DFT results

Calculations on Ti₂Ag₂N (space group P3̄m1, #164) with DFT (PBEsol) yield a density of 7.75 g/cm³ and a states at Fermi level of 0.62 per eV per atom. With DFT (PBE), we obtain for LaNb₄ (space group P4/nmm, #129) (no spin) a density of 7.96 g/cm³, a cohesive energy of 6.32 eV/atom and a states at Fermi level of 1.56 per eV per atom. Calculations on Sc₂Ir₃Si₅ (space group C2/c, #15) with r2SCAN meta-GGA yield a density of 8.57 g/cm³, an energy above competing phases of 21 meV/atom, a cohesive energy of 6.20 eV/atom and a states at Fermi level of 0.27 per eV per atom. Calculations on PdTaNbS₆ (space group Cm, #8) with r²SCAN+rVV10 yield a density of 5.42 g/cm³, an energy above competing phases of 0 meV/atom, a cohesive energy of 5.20 eV/atom and a states at Fermi level of 0.12 per eV per atom. With r2SCAN meta-GGA, we obtain for SrSn (space group Cmcm, #63) a density of 4.91 g/cm³, a cohesive energy of 3.32 eV/atom and a states at Fermi level of 0.37 per eV per atom. Experiment gives it a density of 5.02 g/cm³ (CrB type, X-ray diffraction). With r²SCAN+D4, we obtain for α-germanium monosulfide a density of 4.09 g/cm³ and an energy above competing phases of 16 meV/atom. Experiment gives it a density of 4.2 g/cm³ (orthorhombic, B16 type). With r2SCAN meta-GGA, we obtain for MnAl₆ (space group Cmcm, #63) a density of 3.39 g/cm³, an energy above competing phases of 16 meV/atom, a cohesive energy of 3.66 eV/atom and a states at Fermi level of 0.30 per eV per atom. As measured, MnAl6 (Cmcm) has a density of 3.27 g/cm³ (single crystal, contains slight Zn, Zn0.03Mn0.96Al6). With DFT (PBE), we obtain for Ba₂TaMo₃P₄ (space group P4₂/mcm, #132) a density of 6.77 g/cm³, an energy above competing phases of 53 meV/atom, a cohesive energy of 5.20 eV/atom and a states at Fermi level of 0.54 per eV per atom.